DFT results

crystal; space group; theory; 300 K lattice thermal conductivity (LTC) along a from the Peierls–Boltzmann equation using HSE06 [W/(m K)]; phononic thermal conductivity κ_ph parallel to the crystallographic b axis at room temperature from the BTE at the HSE06 level [W/(m K)]; HSE06 κ_ph(300 K) along the crystallographic c axis from the Peierls–Boltzmann equation [W/(m K)]; thermal-conductivity-weighted median phonon mean free path at room temperature from HSE06 BTE calculations [nm]; average lattice thermal conductivity without isotope scattering at room temperature from the Boltzmann transport equation using HSE06 [W/(m K)]; 4-phonon scattering normalised by total scattering for heat-transporting modes at room temperature (phonon Boltzmann equation, HSE06 hybrid DFT) [%]
HfSnO4; P2/c; HSE06; 17.19; 12.93; 18.96; 78.9; 16.55; 2.7
orthorhombic Zn2BeO3; Imm2; HSE06; 23.38; 23.08; 20.31; 74.4; 24.15; 5.2